compound, space group, system, functional, "distance from the Ag atom to its nearest neighbour, P (charge -2) [Å]", displacement of the Ag atom from the lattice site (charge -2) [Å]
InAl3P4, P-43m, "Ag on Al's site, an ordered alloy", DD-RSH-CAM, 2.49, 0.01